| formula | case | theory | remark | average interatomic distance in the bonds that stretch [Å] | longitudinal Cartesian force constant between the bonded atoms [eV/Å²] | proportion of the band due to the named motion [%] |
|---|---|---|---|---|---|---|
| a-SiO₂ surface at a coverage of 4.1 OH/nm² | band of the Si-O stretch of OH bonded to Si (the higher in wavenumber of 2 such; one mode per cell) at the reacting site before the step O-H* + O-HfBr3* → (O)2HfBr2* + HBr (earlier: HfBr4 binds at O-H and loses Br as HBr), supercell cross-section 1.5 nm² | r2SCAN+rVV10 | one small patch, and a learned potential made the glass | 1.589 | 33.0 | 69 |